- Cl3Y, 2D sheet: HSE06 calculated Eg (direct) 6.604 eV
- GaAlPSb (space group R3m), -1.5% biaxial strain in the (10-10) plane: PBE calculated Eg (direct) 0.296 eV
- Cd2Te3Zn (space group No. 36), +1% biaxial strain in the (010) plane: PBE calculated Eg (direct) 0.701 eV
- monoclinic HNaO, -3% uniaxial strain along [100]: GW (G₀W₀@PBE) calculated Eg (direct) 5.717 eV
- N4Sn3 (space group No. 220): PBE0@PBE calculated Eg (direct) 1.057 eV [measured: N4Sn3 (γ, spinel, Fd-3m): band gap 1.55 eV]
- F6LaLu (space group No. 10): HSE06@PBE (remark: doubtful: the result may have an error that comes from the set-up or the analysis) calculated Eg (direct) 11.10 eV
- AlO3Y (space group No. 140): HSE06@PBE calculated Eg (direct) 5.565 eV
- Hf2LaNaO6 (space group No. 38), at 6 GPa: PBEsol calculated Eg (direct) 3.929 eV
- pyrochlore Ge2In2O7: PBE+D3 calculated Eg (direct) 1.464 eV [measured: Ge2In2O7 (C2/m): band gap 4.43 eV]
- In2Al3As5 (space group C2), +1% biaxial strain in the (001) plane: HSE06@PBE calculated Eg (direct) 1.339 eV
- CdHgTe2 (space group P-4m2): r2SCANh calculated Eg (direct) 0.831 eV
- Cd4ZnS3Se2 (space group R3m), +1.6% biaxial strain in the (0001) plane: PBEsol calculated Eg (direct) 0.573 eV